the gas-phase reaction GaCl2(acac) → GaCl2 + acac, acac: acetylacetonato | ωB97M(2)//PBE0-D3(BJ) (remark: not checked against measurements) | BDE_298: 443.7 kJ mol⁻¹
the gas-phase dissociative ionization e⁻ + HfCl3(OAc) → HfCl3 + OAc⁺ (rearranged) + 2 e⁻ | ωB97M-V//ωB97X-D3(BJ) (remark: not checked against measurements) | thermochemical onset at 0 K: 13.37 eV